First-principles data

- the gas-phase protolysis WBr5 + CH3CH(CH3)OH → W(CH3CH(CH3)O)Br4 + HBr: ωB97X-D3(BJ) reacting W-Br bond length in reactant 1 2.39 angstrom, first-reactant Mayer bond order for the W–Br bond that undergoes reaction 1.20, Hirshfeld charge of W in the first reactant 0.39 e, length of the reacting H–O bond in the second reactant 0.96 angstrom, BO_Mayer(H–O) of the reacting bond in reactant 2 0.98